We ran r2SCAN-D4//ωB97X-D3(BJ) on the gas-phase dissociative electron attachment e⁻ + AlBr3(PMe3) → AlBr2(PMe3) + Br⁻ (remark: not checked against measurements) and found that its 0 K thermochemical limit for the reaction is 1.12 eV. When the reaction Ta(NMe2)5 → Ta(NMe2)4* + NMe2* (Ta(NMe2)5 = pentakis(dimethylamido)tantalum) at a full inhibitor layer of acetic acid (bound by AcOH → C2H3O2* + ½ H2; 7.4 per nm²) on bare W(110) (1.48 nm² cell) is calculated with r2SCAN+rVV10 (remark: not checked against measurements; a surface atom is drawn up, over an unknown barrier; from a constrained structure, not a true saddle; the inhibitors move aside, over an unknown barrier), the energy of the transition state with respect to the separated reactants is 6.97 eV, the surface reaction barrier starting from the adsorbed state is 7.61 eV and the E$_{TS}$(inhibited) − E$_{TS}$(uninhibited), each at its best site is 9.51 eV. We ran LAK + Boltzmann transport on D022 Al3Hf(112) with 16.4 O atoms per nm², deposited at random and annealed (averaged over 2 configurations, surface cell area 116 Å²) (remark: the same calculation in r2SCAN missed its lab check on pure metals) and found that its 1 - p (0 for a specular surface) is 0.875, its thickness-normalized surface resistivity contribution, Δρ·t per surface, thick film, current-direction average is 23.14 μΩ cm nm, its resistivity increase due to surface scattering times film thickness, per surface, for thick films carrying current along [11$\bar{1}$] is 26.39 μΩ cm nm and its resistivity increase due to surface scattering times film thickness, per surface, for thick films carrying current along [1$\bar{1}$0] is 19.87 μΩ cm nm. When cleavage of bromine from surface-bound SiBrCH₃, with SiCH₃ and Br both staying adsorbed, on Mo₃Si(110) terminated by silicon is calculated with rev-vdW-DF2 (remark: this method missed its lab check), the transition-state energy relative to the adsorbed reactant is 0.18 eV. We ran ωB97M-V//ωB97X-D3(BJ) on gaseous InH2(NMe3)⁻ (anion of: dihydrido(trimethylamine)indium) and found that its spin multiplicity of the lowest electronic state is 1. When polar orthorhombic (Pca21) HfO2 with Mg on 6.25% of the cation sites and compensating vacancies on 3.12% of the O sites ((111) film at +2% biaxial strain, one quasi-random Hf30Mg2O62 cell, single domain, axis 1 the long one and 3 along the polarization as counted from fluorite) is calculated with r2SCAN+rVV10, the clamped-ion piezoelectric coefficient e33 is 0.49 C m⁻², the e33, ionic part is -1.26 C m⁻² and the C33 (clamped-ion) is 435 GPa. We ran ωB97M-V//ωB97X-D3(BJ) on the gas-phase ion-pair formation e⁻ + CuH(dmap) → Cu(dmap)⁺ + H⁻ + e⁻ (dmap: 1-dimethylamino-2-propoxo) (remark: not checked against measurements) and found that its 0 K thermochemical limit for the reaction is 8.59 eV. We ran PBEsol ΔSCF on r2SCAN+rVV10 geometries on a C atom (bonded to 2 H, C and Si) of intact adsorbed Si(nPr)Cl3 on Ru(0001) with a quarter monolayer of atomic oxygen adsorbed at hcp hollows in a (2×2) arrangement (coverage 0.99 × 10¹⁴ cm⁻²) (remark: its lab check passed, but had no case like this; at best metastable, as a reacted form is lower) and found that its C 1s core-electron binding energy (CEBE) from E$_{F}$ on a scale anchored to one measured line is 284.45 eV. When the aqueous cleavage of the Si-O bond of SiF3-OSO2OH (a cluster model of SiO2 in sulfuric acid) by acid hydrolysis with H3O⁺ (3 added explicit waters, c(etchant) = 1 mol/L, along the associative path) is calculated with ωB97M-V/SMD//B3LYP-D4 (remark: this method missed its lab check; probably too high, as the hydronium must stay beside the bond), the electronic energy of the fourth saddle point (Si–O dissociation step) relative to the separated-reactant asymptote is -69.9 kJ mol⁻¹ and the product complex (PC) electronic energy relative to infinitely separated reactants is -81.6 kJ mol⁻¹. When an O atom (of a hydroxyl; neighbours Zn at 2.14 Å (which has 5 O), In at 2.18 Å (6 O), In at 2.37 Å (6 O); H at 0.967 Å; 0.97 Å from the defect) at interstitial H (charge +1; as a hydroxyl; nearest metals Zn at 2.5 Å, Zn at 2.6 Å, In at 2.7 Å, In at 2.8 Å and Ga at 2.9 Å) in amorphous multicomponent oxide with In, Ga and Zn cations in a mole ratio of 1:1:2 (broadened by 1 eV, energy scale aligned to the experimental peak of ZnO) is calculated with r2SCAN with a full core hole (remark: not checked against measurements; a learned potential made the glass; includes a lasting rearrangement of the glass), the absolute height of the 1st of 3 peaks in the oxygen K-edge absorption spectrum is 1.30 Mb, the absolute height of the 2nd of 3 peaks in the oxygen K-edge absorption spectrum is 0.89 Mb and the O K-edge XANES peak cross-section (peak 3 of 3) is 0.46 Mb. We ran r2SCAN+rVV10 on the reaction GeH2(g) + Cl* → GeH2Cl* (insertion in a surface bond) at a surface Ge atom on Cl-terminated Ge(001)-(2×1) (A = 2.56 nm² per surface cell) (remark: not checked against measurements) and found that its adsorption energy before reaction, E(adsorbed) − E(separated) is -1.45 eV and its ΔE$_{rxn}$ from the separated reactants to the product is -2.38 eV. When the dissociation of adsorbed RuH(PF$_{3}$)$_{4}$ into adsorbed RuH(PF$_{3}$)$_{3}$ and PF$_{3}$ on the Al-terminated RuAl(100) surface is calculated with r2SCAN+rVV10//rev-vdW-DF2 (remark: this method puts whole depositions too far uphill; an adsorbate has partly split), the reaction energy at infinite separation of the adsorbed species is -1.90 eV.